An indium dopant on a lead site in A15 Nb$_{3}$Pb (12.5% In-doped) was studied in PBE, where its unit-cell parameter a equals 5.362 Å, its mean distance between the dopant and its 12 nearest neighbours equals 2.975 Å and its volumetric strain based on volume per atom equals -0.330 %.

The (10-10) surface of AgLiCl2 (R-3m) (7.5 Å film) was studied in HSE03, where its E$_{vac}$ − E$_{CBM}$ equals 3.70 eV.

Within HSE06@PBE, wurtzite aluminum nitride is found to have a computed maximum gap around the Fermi energy of 5.538 eV and a computed energy gap between occupied and unoccupied states of 5.538 eV. When AlN (P63mc) is measured, the band gap is 6.02 eV (298 K, direct).

An iodine dopant on a sulfur site (next to 3 In) in InGaSSe (No. 160) (substituted fraction x = 1/8) was studied in SevenNet-l3i5 (machine-learned potential) (remark: doubtful: it includes the strain energy of another functional's geometry), where its energy of substitution equals 0.33 eV.

Within PBEsol, LiAg$_{2}$Cd (No. 123) is found to have a volume of 16.5 Å³ per atom.

The (11$\bar{2}$0) surface plane of titanium arsenide (No. 194) (d$_{slab}$ = 7.2 Å) was studied in PBEsol, where its average nearest-neighbor distance ⟨d$_{NN}$⟩ equals 2.469 Å, its slab thickness between the outermost nuclei equals 5.977 Å and its minimum atomic pair distance r$_{min}$ equals 2.422 Å.

A scandium dopant on a calcium site in CaPtSi$_{3}$ (No. 107) (substituted fraction x = 1/5) was studied in PET-OMat-S (machine-learned potential), where its energy of substitution equals 0.42 eV.

A neutral Au-on-Y antisite in YAuPb (F-43m) (24-atom cell) was studied in r2SCAN, where its electronic density of states near the Fermi level (within about 0.4 eV) equals 0.270 states/eV per atom.

The (100) surface plane of Co$_{2}$NiSi$_{6}$ (No. 71) (d$_{slab}$ = 7.5 Å) was studied in LDA, where its work function Φ equals 5.21 eV.

Within LDA, BaPbZrSnO6 (Pmm2) is found to have a hole effective mass (harmonic mean over directions) of 0.687 m_e.

The (10$\bar{1}$0) surface plane of In$_{5}$GaN$_{6}$ (No. 157) (d$_{slab}$ = 5.2 Å) was studied in HSE06, where its IP equals 5.51 eV.

Within PBE+D3(BJ), a 2D sheet of Ga$_{2}$SeS (No. 186) (2L) (remark: doubtful) is found to have an E$_{vac}$ − E$_{CBM}$ of 3.73 eV.

Within PBEsol, the (100) surface plane of MnP-type tungsten phosphide (No. 62) (d$_{slab}$ = 5.7 Å) is found to have an electronic density of states near the Fermi level (within about 0.2 eV) of 0.521 states/eV per atom.

A copper dopant on a germanium site in a sheet of germanium monoselenide (substituted fraction x = 1/16) was studied in revPBE, where its work function Φ equals 4.55 eV.

Within PBE, CoRu$_{7}$Ge$_{4}$Si$_{4}$ (No. 1) (close dopant pair) is found to have a computed energy gap between occupied and unoccupied states of 0.000 eV.

Within PET-OMat-S (machine-learned potential), a neutral titanium vacancy defect in D019 Ti$_{3}$Ga (supercell size: 24 atoms, chemical potential limit: Ti-rich) is found to have an E$_{f}$ of 1.73 eV.